Calculated properties

Compound & Symmetry & System & Method & Remark & Result \\
\hline
C-type Y$_2$O$_3$ & - & Zr$_{Y}$–Si$_{Y}$ complex, charge +1, spin 1/2, on the Y site with 6 O at a mean 2.28 Å and the Y site with 6 O at a mean 2.28 Å, about C1 symmetry, nucleus: O with 3 Y at 2.25 to 2.28 Å and 1 Zr at 2.27 Å, 2.27 Å from the atom with the most spin & r2SCAN on HSE06 geometries & this charge is never the stable one; in a test radical the isotropic part was over 25% off the all-electron value & isotropic ¹⁷O hyperfine coupling a -16.2 MHz; axial ¹⁷O hyperfine coupling b (A∥ = a + 2b) -4.66 MHz \\
anatase TiO$_2$ & I4$_1$/amd & point defect Co$_{Ti}$, charge +1, spin 1, about Cs symmetry, nucleus: O with 3 Ti at 1.92 to 1.99 Å, 4.22 Å from the atom with the most spin, mean of 2 alike & r2SCAN on HSE06 geometries & a lower, rearranged state exists; in a test radical the isotropic part was over 25% off the all-electron value & isotropic ¹⁷O hyperfine coupling a -3.39 MHz; axial ¹⁷O hyperfine coupling b (A∥ = a + 2b) -2.59 MHz \\
In-O bond breaking by HF(aq) plus H$_3$O⁺(aq) in In$_2$O$_3$ modeled as an InF$_2$(H$_2$O)-OIn(OH)$_2$(H$_2$O) cluster & - & 3 further explicit waters, etchant at 1 mol/L, its parts already together, a path on which the metal first binds the new group & ωB97M-V/SMD//B3LYP-D4 & this method missed its lab check; includes the metal's uptake of water; the metal may hold too few waters; forms with a further bridge, which can be much lower, were left out & Gibbs energy of the product complex relative to the separated reactants (25 °C) -137.2 kJ/mol \\
theta-Al$_2$O$_3$ & - & N$_{O}$–Mg$_{Al}$ complex, charge +1, spin 1/2, on the O site with 3 Al at a mean 1.83 Å and the Al site with 6 O at a mean 1.93 Å, about C1 symmetry, nucleus: O with 3 Al at 1.78 to 2.02 Å and 1 Mg at 2.02 Å, 3.08 Å from the atom with the most spin & r2SCAN on HSE06 geometries & - & quadrupole coupling eQVzz/h of ¹⁷O 2.39 MHz; net spin on the atom (in its Voronoi cell) 0.012 electrons \\
antipolar orthorhombic Pbca HfO$_2$ with cation fractions of 6.25% yttrium and 6.25% vanadium & - & stress-free, one quasi-random Hf28Y2V2O64 cell & DFT-LDA & not checked against measurements & energy relative to the polar Pca21 phase -12.8 meV per formula unit \\
gas-phase ion-pair formation e⁻ + BMe2(tBu) → BMe2⁺ + tBu⁻ + e⁻ & - & - & ωB97M-V//ωB97X-D3(BJ) & not checked against measurements & thermochemical threshold energy at 0 K 10.03 eV \\
SiO$_2$/4H-SiC(11$\bar{2}$0) & - & O atom (bonded to 2 Si at 1.63 to 1.64 Å with an angle of 129°; 2.7 Å from the defect's centre; 0.5 Å into the amorphous SiO2 from the interface) at N on C's site with added H (charge 0; 2.1 Å into the 4H-SiC from the interface) in a stack & PBEsol ΔSCF on HSE06 geometries & atoms' shifts narrowly missed their lab check; one small model of the interface & core-level O 1s binding-energy shift (relative to the mean line inside the amorphous SiO2 without the defect) -0.60 eV; initial-state part of the O 1s shift (relative to the mean line inside the amorphous SiO2 without the defect) 0.15 eV; final-state (screening) part of the O 1s shift (relative to the mean line inside the amorphous SiO2 without the defect) -0.75 eV \\
Al(Hf) substitutional point defect at the 180° domain wall with (010) wall plane in FE orthorhombic Pca2_1 HfO$_2$ & - & with the tetragonal pattern kept and the polar layers in register, at -2% biaxial strain across the polar axis, charge -1, defect at (0, 0, 0) of the non-polar parent's cell, one defect per 52 Å² of wall & r2SCAN+rVV10 & not checked against measurements; uncorrected for its images' field, which can attract the wall & size of its energy difference between the two domains 0.000 eV \\
α-cristobalite SiO$_2$(101) surface with 4.9 single silanol groups/nm² & - & reaction O-Ge(OMe)3* + H2O → O-Ge(OH)(OMe)2* + MeOH (co-reactant's ligand exchange; following O-H* + Ge(OMe)4 → O-Ge(OMe)3* + MeOH; the grafted Ge is bonded to one O of the surface), 1.63 nm² cell & transition-state theory on r2SCAN+rVV10 & this method missed its lab check on barriers; a higher saddle may lie on the way; the products lie above the transition state & log10 of the rate constant of crossing the barrier in s⁻¹ (from the adsorbed state, 300 °C) 6.3; log10 of the rate constant of crossing the barrier in s⁻¹ (from the adsorbed state, 400 °C) 7.2 \\
wet acid-etch step in which aqueous H$_3$O⁺ hydrolyses the Si-O bond of Si(CH$_2$CH$_2$CF$_3$)(CH$_3$)$_2$-OSiH$_3$ (silylated oxide or low-k film cluster model) & - & 3 further explicit waters, etchant at 1 mol/L, associative path & LC-ωPBE-D3(BJ)/SMD//B3LYP-D4 & this method missed its lab check; in ωB97M-V/SMD it lies below a neighboring minimum, so is no barrier from that side; probably too high, as the hydronium must stay beside the bond & Gibbs energy of the second transition state relative to the separated reactants (Si-O breaks, 25 °C) 97.0 kJ/mol \\
InGaZnO$_4$ in the amorphous state & - & O atom (bonded to 3 In and 1 Zn; 2.85 Å from the defect) at an O vacancy with one H 2.4 Å away (charge -1; as H on metal; the missing O was bonded to 3 In and 1 Ga; the metals nearest to the vacant site are Ga at 1.4 Å, In at 1.9 Å, In at 2.1 Å, In at 2.5 Å and Ga at 3.4 Å) & HSE06 on r2SCAN geometries & such values missed their lab check; a learned potential made the glass; it may ionize in a larger cell; metals trap two of the electrons, and in HSE06 such forms are almost never as stable as charge +1 & quadrupole coupling C_Q of ¹⁷O 3.60 MHz \\
elementary step Ir(acac)* + O* → Ir(CH$_3$C(O)CHC(CH$_2$)O)* + OH* on the Ir(100) surface & - & acac: acetylacetonate & harmonic transition-state theory on optB88-vdW//rev-vdW-DF2 & the same calculation in rev-vdW-DF2 missed its lab check on barriers & log10 of the forward rate constant in s⁻¹ (200 °C, per site at unit coverages) 3.6; log10 of the forward rate constant in s⁻¹ (300 °C, per site at unit coverages) 5.2; log10 of the forward rate constant in s⁻¹ (400 °C, per site at unit coverages) 6.3; log10 of the backward rate constant in s⁻¹ (300 °C, per site at unit coverages) 0.9 \\
NiSi$_2$ & Fm$\bar{3}$m & vacancy-mediated Ca diffusion, on Si's site, paired with a vacancy of Si & optB86b-vdW on r2SCAN geometries & not checked against measurements; activation energies built on it missed their lab check & migration barrier (in all three dimensions) 1.81 eV; top of the highest hop in which the guest moves (above the lowest guest-vacancy pair) 1.81 eV \\
otherwise clean AlSb(110) & - & reaction AsH3(g) + CH3* → AsH2* + CH4(g) (exchange with a surface group; the molecule's H atom bonds to the surface group's C atom, and the rest of the molecule stays on the surface) at a surface Al atom, a neighbouring Sb bears H, 1.61 nm² cell & transition-state theory on ωB97M-V//r2SCAN+rVV10 & not checked against measurements & log10 of the rate of crossing the barrier in s⁻¹ (from the gas at 1 Torr, per free site, 400 °C) -1.2; log10 of the rate of crossing the barrier in s⁻¹ (from the gas at 1 Torr, per free site, 550 °C) -0.7; log10 of the rate of crossing the barrier in s⁻¹ (from the gas at 1 Torr, per free site, 700 °C) -0.3; log10 of the rate constant of crossing the barrier in s⁻¹ (from the adsorbed state, 400 °C) 2.8; log10 of the rate constant of crossing the barrier in s⁻¹ (from the adsorbed state, 550 °C) 4.4; log10 of the rate constant of crossing the barrier in s⁻¹ (from the adsorbed state, 700 °C) 5.5 \\
HfZrO$_4$ & Pc & point defect O$_{i}$, net spin 0 μB at charge +2 and 1 μB at charge +1, in a metastable form at charge +1 & DD-r2SCAN & one charge is never the lowest (negative U); the carrier changes its orbital on the way; the host also self-traps holes; from an extrapolated curve; such barriers missed their lab check, and real ones can be far lower & Marcus capture barrier (hole capture at charge +1) 0.20 eV \\
gas-phase dissociative ionization e⁻ + GaCl2(NMe2) → GaCl2 + NMe2⁺ (rearranged) + 2 e⁻ & - & - & PBE0-D3(BJ)//ωB97X-D3(BJ) & not checked against measurements & thermochemical threshold energy at 0 K 8.89 eV \\
formation of SiH$_3$N(CH$_2$)(CH$_3$) and HBr from SiH$_3$N(CH$_3$)$_2$ and a free Br atom via gas-phase abstraction & - & - & collision-limit rate theory on ωB97M-V//ωB97X-D3(BJ) & no saddle was found, and the real rate may be far lower & log10 of an upper bound on the reaction probability per collision (100 °C, high-pressure limit) -1.4; log10 of an upper bound on the reaction probability per collision (200 °C, high-pressure limit) -0.7; log10 of an upper bound on the reaction probability per collision (300 °C, high-pressure limit) -0.4; log10 of an upper bound on the reaction probability per collision (400 °C, high-pressure limit) -0.2 \\
unterminated 4H-SiC(11$\bar{2}$0) surface & - & surface Si atom (bonded to 3 C, and to Br of the adsorbate; level with the adsorbate-free surface's top heavy atom) beside reacted HBr (split into Br (on Si) and H (on C)), coverage 0.93 per nm² & r2SCAN+rVV10 & other products may be lower & shortest bond length Si-C 1.81 Å; longest bond length Si-C 1.95 Å; bond length Si-Br (to the adsorbate) 2.26 Å \\
amorphous In-Ga-Zn-O (In:Ga:Zn = 5:1:6) & - & O atom (bonded to 1 In and 2 Zn; 2.65 Å from the defect) at an O vacancy holding one H (charge -1; as H on metal; the missing O was bonded to 2 In and 1 Ga; nearest metals Ga at 1.6 Å, In at 1.7 Å, In at 2.4 Å, Zn at 3.3 Å and Zn at 3.7 Å) & HSE06 on r2SCAN geometries & such values missed their lab check; a learned potential made the glass; it may ionize in a larger cell; metals trap two of the electrons, and in HSE06 such forms are almost never as stable as charge +1 & quadrupole coupling C_Q of ¹⁷O 4.08 MHz \\
single Sb adatom on the Mo(100) surface & - & - & transition-state theory on r2SCAN+rVV10 with PBEsol's prefactor & this method missed its lab check on barriers; the slab's magnetism may be an artefact & rate per path of hopping in the easiest direction (25 °C) 1.2e-08 s⁻¹; rate per path of hopping in the easiest direction (100 °C) 0.00016 s⁻¹; rate per path of hopping in the easiest direction (250 °C) 8.0 s⁻¹; rate per path of hopping in the easiest direction (400 °C) 3200 s⁻¹ \\
freestanding (111)-oriented HfO$_2$ thin film 3 cation layers thick, cut from the ferroelectric orthorhombic Pca2_1 phase & - & polar axis c, with 4 × (O replaced by 2 F) on each face per 45 Å² cell & one-shot HSE06 on r2SCAN+rVV10 orbitals and geometries & this method missed its lab check; it may have no barrier to the lower form; only metastable; the k-mesh can miss a band edge & ionisation energy (from the bulk band edge, polarization's positive face) 10.12 eV; ionisation energy (from the bulk band edge, polarization's negative face) 10.76 eV \\
a-GaZnO (Ga:Zn = 1:2) & - & O atom (neighbours Zn at 1.91 Å (which has 4 O), Zn at 1.91 Å (4 O), Zn at 1.95 Å (4 O)), defect-free, quenched sample 4, 1 eV broadening, energy scale calibrated to ZnO's measured peak & r2SCAN with a full core hole & not checked against measurements; a learned potential made the glass & peak cross-section of the O K-edge absorption (1st of 4 peaks) 1.04 Mb; peak cross-section of the O K-edge absorption (2nd of 4 peaks) 0.97 Mb; peak cross-section of the O K-edge absorption (3rd of 4 peaks) 0.48 Mb; peak cross-section of the O K-edge absorption (4th of 4 peaks) 0.43 Mb \\
2H-WS$_2$ & P6$_3$/mmc & C$_{S}$–C$_{S}$ complex, 2H polytype, at the measured lattice, charge -2, D3h symmetry, local vibrational mode: the 5th highest of 5, mostly of atoms other than the defect's C and C, in a phonon gap & r2SCAN meta-GGA & its lab check passed, but had no case like this & isotope shift of the harmonic wavenumber (¹³C in place of ¹²C at both of the defect's C) -0.3 cm-1 \\
MoO$_2$Br$_2$* + H* ⟶ MoO$_2$Br* + HBr* over the Si-terminated tetragonal-phase MoSi$_2$(112) slab precovered with 7.3 H atoms per nm² & - & 1.24 nm² cell & rev-vdW-DF2 & the surface itself rearranges; the layer rearranges into a higher form than its reference, and a lower one may exist & Mo-Br distance in the transition state (breaking bond) 5.01 Å; Br-H distance in the transition state (forming bond) 1.44 Å; magnitude of the transition state's imaginary frequency (rigid slab) 16 cm-1; net Bader charge on the adsorbate in the transition state -2.65 e; zero-point correction to the forward barrier -0.06 eV \\
near-interface Ge dangling bond with two Si and one Ge back-bonds at SiO$_2$ on strain-relaxed Si$_{0.5}$Ge$_{0.5}$(001) & - & 1.4 Å into the Si0.5Ge0.5 from interface 1, total charge 0, reaction: Ge• + H2 → Ge-H + H & HSE06 hybrid DFT & one path at one site in one model; an end point may not be fully relaxed; this method missed its lab check & reaction energy from separated reactants to separated products 1.49 eV \\
bare Si(111), with adatoms and rest atoms (2×2) & - & C atom (bonded to 2 C and O) of intact adsorbed acetylacetone (enol), coverage 0.65 per nm² & HSE06 ΔSCF on r2SCAN+rVV10 geometries & not checked against measurements; the real surface's full reconstruction is left out; at best metastable, as a reacted form is lower; less sure, as electrons probably drifted into a level that the hole pulls down & core-level C 1s binding-energy shift (relative to C bonded to O and 2 C in gaseous Hacac, 1.31, 1.38 and 1.49 Å from its heavy neighbours) -2.26 eV \\
w-AlN & - & Ga$_{Al}$–B$_{Al}$ complex, charge 0 & r2SCAN meta-GGA & such values missed their lab check, which had only other elements & initial-state Al 2p binding-energy shift from the perfect crystal (mean over 2 atoms 2.6 Å from the defect's centre, the lower in value of 2 sorts there) 0.00 eV; initial-state Al 2p binding-energy shift from the perfect crystal (mean over 2 atoms 2.6 Å from the defect's centre, the higher in value of 2 sorts there) 0.08 eV; initial-state Al 2p binding-energy shift from the perfect crystal (one atom 3.7 Å from the defect's centre) 0.07 eV; initial-state Al 2p binding-energy shift from the perfect crystal (one atom 3.9 Å from the defect's centre) -0.14 eV; initial-state Al 2p binding-energy shift from the perfect crystal (mean over 2 atoms 4.3 Å from the defect's centre) 0.04 eV; initial-state Al 2p binding-energy shift from the perfect crystal (one atom 5.6 Å from the defect's centre) 0.12 eV \\
AlH(CH$_3$)$_2$* → AlH(CH$_3$)* + CH$_3$* on the Al/Ir-terminated IrAl(110) surface with 3.9 preadsorbed Al atoms/nm² & - & 1.02 nm² cell & harmonic transition-state theory on optB88-vdW//rev-vdW-DF2 & the same calculation in rev-vdW-DF2 missed its lab check on clean surfaces' barriers; it may split as it lands; the saddle is mainly another motion than the bond's breaking & log10 of the forward rate constant in s⁻¹ (200 °C) 4.7; log10 of the forward rate constant in s⁻¹ (300 °C) 6.0; log10 of the forward rate constant in s⁻¹ (400 °C) 7.0 \\
ZrC & Fm$\bar{3}$m & point defect Co$_{i}$ & r2SCAN meta-GGA & - & Bader charge of Co 0.25 e; magnetic moment of Co 1.45 μB; relaxation volume 15.9 Å³; shortest Co-C distance 2.02 Å; shortest Co-Zr distance 2.32 Å \\
V_Al near the interface of coherently strained Al$_{0.25}$Ga$_{0.75}$N on GaN(0001) & - & 4.2 Å into the Al0.25Ga0.75N from interface 1, the Ga face, (0001), of GaN against Al0.25Ga0.75N, at a site bonded to 4 N & HSE06 hybrid DFT & one site in one model; the defect moves or rebonds away from this site; this method missed its lab check & isotropic N-14 hyperfine coupling of the atom with the most spin (charge state +4) 33.7 MHz \\
BN & F-43m & S on N's site next to interstitial H, charge +1, spin 1/2, about Cs symmetry, nucleus: N with 4 B at 1.53 to 1.57 Å, 3.6 Å from the atom with the most spin, mean of 2 alike & r2SCAN on HSE06 geometries & this charge is never the stable one & quadrupole coupling eQVzz/h of ¹⁴N -0.28 MHz; net spin on the atom (in its Voronoi cell) 0.010 electrons \\
a-InGaO (In:Ga = 1:5) & - & O atom (bonded to 2 In and 2 Ga at 1.95 to 2.25 Å), defect-free, quenched sample 4 & LAK on r2SCAN geometries & such values missed their lab check; a learned potential made the glass & quadrupole coupling C_Q of ¹⁷O 2.42 MHz \\